Task: estimate the r2SCAN+rVV10 result for a Hf atom (in F4Hf; bonded to 4 F, and to Cl of the surface) of reacted HfF4 (turned into ClF4Hf (with Cl from the slab, on Si)) on Cl–Si(100)(2×1) with one Si–Cl bond per dimer atom (surface coverage 0.85 nm⁻²) (remark: other products may be lower).
Answer: length of the shortest hafnium–fluorine bond 1.88 Å, max. Hf-F bond distance 2.36 Å, Hf–Cl(surf) bond length 2.34 Å and height h above the top non-H atom of the adsorbate-free slab 1.0 Å

Q: What does vdW-DF2 give for GaMe3 adsorbed on bare TiN(111), ending in Ti (coverage 1.08 per nm², reacted: split into GaCH3 (on Ti) and 2 × CH3 (on Ti), 2 Ga-C bonds opened) (remark: the same calculation in r2SCAN+rVV10 missed its lab check; other products may be lower)?
A: The reaction energy for chemisorption from the gas, with reaction at the surface (negative = exothermic) is -4.29 eV.

Task: estimate the RPBE ΔSCF on r2SCAN+rVV10 geometries result for a surface Ru atom (bonded to 9 Ru, and to Cl and Hf of the adsorbate; 0.1 Å above the adsorbate-free surface's top heavy atom; one of 2 alike) beside the adsorbed product of the step HfCl4 → HfCl3* + Cl* on bare Ru(0001) (coverage 0.99 per nm²) (remark: its lab check passed, but had no case like this; the product may have lower forms).
Answer: binding energy E$_{b}$ of the ruthenium 3d5/2 level with respect to the Fermi energy after calibration to one experimental line 279.73 eV and Ru 3d5/2 core-level shift with respect to the substrate line -0.26 eV

Q: What does CCSD(T)//ωB97X-D3(BJ) give for the gas-phase DEA reaction MoOClBr + e⁻ → MoOBr + Cl⁻ (remark: not checked against measurements; some of this molecule's thresholds have a large triples correction)?
A: The thermochemical onset at 0 K is 0.84 eV.

Q: What does PBEsol give for Cu3Au-type PdCu$_{3}$ (crystal structure from r2SCAN)?
A: The ballistic conductance per unit area across the (001) plane is 0.881 ×10¹⁵ S/m², the ballistic conductance per unit area across the (110) plane is 0.951 ×10¹⁵ S/m² and the ballistic conductance per unit area across the (111) plane is 0.926 ×10¹⁵ S/m².

Q: What does ωB97M(2)//PBE0-D3(BJ) give for the gas-phase reaction [Sc(SMe)3]2 → 2 Sc(SMe)3 (remark: not checked against measurements)?
A: The enthalpy of dissociation at 298 K is 285.1 kJ mol⁻¹.

Task: estimate the ωB97M-V//ωB97X-D3(BJ) result for gaseous AuCl(PMe3) (name: chloro(trimethylphosphine)gold) (remark: not checked against measurements).
Answer: VIE 9.05 eV and adiabatic ionisation potential (AIP) 8.89 eV

Q: What does r2SCAN with HSE06 band edges give for W$_{\mathrm{i}}$ in m-hafnium oxide (best-case growth conditions for incorporation, μ_W = 0 eV with the elemental standard state as zero) (remark: a lower state may be missing; an unsure finite-size correction; not checked against measurements)?
A: The E$_{f}$(q = +6, E$_{F}$ = E$_{VBM}$) is -8.44 eV, the E$_{f}$(q = +5, E$_{F}$ = E$_{VBM}$) is -7.47 eV, the E$_{f}$(q = +4, E$_{F}$ = E$_{VBM}$) is -5.58 eV, the E$_{f}$(q = +3, E$_{F}$ = E$_{VBM}$) is -3.45 eV and the formation energy (E$_{F}$ = E$_{g}$/2) is 5.08 eV.

Task: estimate the HISS result for O vacancy in a-InGaZnO$_{4}$ (quench rate 3 K/ps) (sample-averaged, E$_{F}$ = CBM, ½O$_{2}$ reference) (remark: a learned potential made the glass; not checked against measurements).
Answer: formation energy at the most stable site in charge state +2 3.07 eV and formation energy at the most stable site in charge state 0 2.96 eV

Task: estimate the transition-state theory on rev-vdW-DF2//r2SCAN+rVV10 result for MoO2Cl2 adsorbed on a full inhibitor layer of pinacolborane (bound by HBpin + H* → BC6H12O2* + H2; 2.8 per nm²), less one molecule per cell, on a-SiO$_{2}$ slab with 4.1 surface OH per nm² (A = 1.45 nm², P = 10 Pa) (remark: not checked against measurements; one patch of a glass that a learned potential made; the slab has a lower form; with estimated vibrations).
Answer: log10 of the fractional coverage of physisorbed or chemisorbed intact molecules in equilibrium with the gas at 400 °C, not counting reactions -9.6

Task: estimate the ωB97M-V//ωB97X-D3(BJ) result for TiCl$_{4}$ + Zn(C$_{2}$H$_{5}$)$_{2}$ → Ti(C$_{2}$H$_{5}$)Cl$_{3}$ + Zn(C$_{2}$H$_{5}$)Cl (gas-phase ligand exchange) (remark: not checked against measurements).
Answer: Δ$_{r}$H(298 K) -28.4 kJ mol⁻¹, Gibbs free energy of reaction at 100 °C and 1 bar -34.5 kJ mol⁻¹, Gibbs free energy of reaction at 200 °C and 1 bar -36.2 kJ mol⁻¹, Gibbs free energy of reaction at 300 °C and 1 bar -37.9 kJ mol⁻¹ and Gibbs free energy of reaction at 400 °C and 1 bar -39.7 kJ mol⁻¹

Task: estimate the r2SCAN+rVV10//rev-vdW-DF2 result for the surface step AlH(acac)* → AlH* + acac* on the Cu(111) surface (acac: acetylacetonate) (remark: this method puts whole depositions too far uphill).
Answer: reaction energy with each species adsorbed separately 1.96 eV

Task: estimate the r2SCAN-D4/SMD//B3LYP-D4 with no outer waters and a literature proton hydration energy result for the aqueous equilibrium [MoOCl2(H2O)3] + Cl⁻ + H⁺ ⇌ [MoCl3(OH)(H2O)2] + H2O (remark: not checked against measurements, and ωB97M-V/SMD's mean absolute error on binding constants is 8.1 log units).
Answer: log K$_{eq}$ at 25 °C 10.7

Q: What does HSE06 ΔSCF on r2SCAN+rVV10 geometries give for a C atom (in C13H17HfO; bonded to 3 H and C; one of 2 alike) of the adsorbed product of the step N-H* + Hf(MeCp)2Me(OMe) → N-Hf(MeCp)2(OMe)* + CH4 on β-Si$_{3}$N$_{4}$(0001) (6.0 NH$_{2}$/nm², 6.0 NH/nm²) (surface coverage 0.67 nm⁻²) (remark: not checked against measurements; the product may have lower forms)?
A: The core-level C 1s binding-energy shift (relative to C bonded to 3 H and C in gaseous Hf(MeCp)2Me(OMe)) is -0.70 eV.

Q: What does CCSD(T)//PBE0-D3(BJ) give for the gas-phase reaction ZnH(nPr) → ZnH + nPr (remark: the same calculation in ωB97M-V missed its lab check)?
A: The bond dissociation enthalpy, ΔH_298 is 304.1 kJ mol⁻¹.

Q: What does scalar-relativistic r2SCAN give for the F + Si system (two neutral atoms in free space) (most stable electronic state found)?
A: The HOMO level at 1.4 Å separation is -3.76 eV.